Calculated properties

crystal & space group & case & theory & remark & result \\
\hline
In2Ga5As5Sb2 & R3m & - & SevenNet-0 (machine-learned potential) & - & lowest ω$_{opt}$(Γ) (< 0 if imaginary) 23.43 cm⁻¹ \\
AgLa2O3H & Immm & - & LDA & - & computed band gap 0.00 eV \\
WSSe & Pm & under uniaxial strain of +1.5% in the [001] direction & GFN1-xTB (tight binding) & doubtful: it relaxed to a cell whose proportions differ from the given one's by over 8% & direction-averaged hole mass m$_{h}$ (harmonic mean) 0.815 m_0; strain energy 0.921 meV atom⁻¹; uniaxial stress (tension positive) 1.056 GPa \\
Ta$_{2}$Mn$_{3}$Al & Cmmm & - & MS-B86bl & doubtful: it includes the strain energy of another functional's geometry & ΔE$_{f}$ -0.22 eV atom⁻¹ \\
Sb2GaP2As & Imm2 & - & PET-OMat-S (machine-learned potential) & - & lowest ω$_{opt}$(Γ) (< 0 if imaginary) -53.83 cm⁻¹ \\
ZrAl3-type Pd$_{3}$In & I4/mmm & +1.5% uniaxial deformation along [001], cell otherwise fixed & PBEsol & - & strain energy 1.897 meV atom⁻¹; uniaxial stress (tension positive) 2.999 GPa \\
B$_{8}$P$_{6}$SbAs & Amm2 & under uniaxial strain of -2.4% in the [001] direction & GFN1-xTB (tight binding) & - & direction-averaged hole mass m$_{h}$ (harmonic mean) 0.224 m_0; strain energy 5.445 meV atom⁻¹; uniaxial stress (tension positive) -5.697 GPa \\
Li$_{2}$MgBr$_{4}$ & Cmmm & - & HSE06 & - & atomic volume 23.8 Å^3/atom \\
Co$_{5}$NiIn$_{6}$ & Cmmm & - & r2SCAN & - & net spin moment 0.40 μB/atom \\
Pd$_{5}$Au$_{2}$Cu & I4/mmm & under uniaxial strain of +2.25% in the [100] direction & SevenNet-0 (machine-learned potential) & - & atomic volume 15.7 Å^3/atom \\
Zr2GeBiTe2 & P-4m2 & - & r²SCAN+D3(BJ) & - & ΔE$_{f}$ -0.75 eV atom⁻¹ \\
WCrNi & Imma & +2% (010) biaxial strain, out-of-plane dimension fixed & r2SCAN & doubtful & strain energy 19.05 meV atom⁻¹ \\